Computed values

Crystal  Symmetry  System  Method  Remark  Result
V–Ta pair (neutral atoms, isolated)  -  energies in the center-of-mass system, collision at zero impact parameter, lowest state found  scalar-relativistic r2SCAN  not checked against measurements  r_min(E = 300 eV) 0.832 Å; r_min(E = 1000 eV) 0.622 Å; r_min(E = 3000 eV) 0.4474 Å
substitutional Mo on the Ta site in amorphous Ru50Ta50  -  averaged over sites  RPBE on r2SCAN geometries  the same calculation in r2SCAN missed its lab check; a learned potential made the glass; only 2 sites gave a value; sites were chosen for an easy hop of the host's atom  vacancy-hop activation energy relative to Ta self-diffusion (migration barrier difference minus binding energy) 0.30 eV
F⁻ + ClF3⁺ ion-pair channel of gas-phase ClF4 under electron impact  -  -  r2SCAN-D4//ωB97X-D3(BJ)  not checked against measurements  thermodynamic threshold (T = 0 K) 9.95 eV
the aqueous equilibrium [ScF2(H2O)4]⁺ + F⁻ ⇌ [ScF3(H2O)3] + H2O  -  -  ωB97M-V/SMD//B3LYP-D4 with no outer waters  this method missed its lab check; the method's mean absolute error on like measurements is 8.1 log units  lg K for complex formation at 25 °C 18.9; standard reaction free energy ΔG° at 25 °C -108.0 kJ/mol
wurtzite AlN containing 33.3 at.% lutetium relative to total cations  -  (0001) film, -2% biaxial strain, Al32Lu16N48 SQS cell, homogeneous polarization switching via the h-BN-like structure  r²SCAN  the same calculation in r2SCAN+rVV10 missed its lab check; real films switch at far lower fields  intrinsic switching field from the maximum slope of the energy path, forward 37.8 MV/cm; E_c,int from the path's maximum slope, backward direction 38.2 MV/cm
Nb4V2Si5  Ibam, No. 72  geometry optimized at the r²SCAN level, axis convention c < a < b  r2SCAN with spin–orbit coupling  -  specific Sharvin conductance, (001) plane 0.404 ×10¹⁵ S/m²; specific Sharvin conductance, (100) plane 0.364 ×10¹⁵ S/m²; specific Sharvin conductance, (010) plane 0.266 ×10¹⁵ S/m²; specific Sharvin conductance, (110) plane 0.353 ×10¹⁵ S/m²; specific Sharvin conductance, (101) plane 0.410 ×10¹⁵ S/m²; specific Sharvin conductance, (011) plane 0.401 ×10¹⁵ S/m²
CoSi2  Fm-3m, No. 225  Mo diffusing by the vacancy mechanism, substitutional on the Co site, paired with a Co vacancy, chemical potentials limited by the elemental phases or spontaneous vacancy formation, competing compounds neglected  r²SCAN  this method missed its lab check; a structure wasn't relaxed in its final electronic state; an upper bound; diffusion in real samples may be far faster  activation energy for diffusion including vacancy formation in the cobalt-rich limit 3.65 eV; activation energy for diffusion including vacancy formation in the silicon-rich limit 2.42 eV
NbAu2  P6/mmm, No. 191  -  RPBE + Boltzmann transport  the same calculation in r2SCAN missed its lab check; the lattice has imaginary phonons at 295 K in one or more functionals  ρ_ph along the a axis at 295 K 31.9 μΩ cm; phonon-limited electrical resistivity along c at 295 K 16.1 μΩ cm; phonon-limited electrical resistivity at 295 K, averaged over directions 24.0 μΩ cm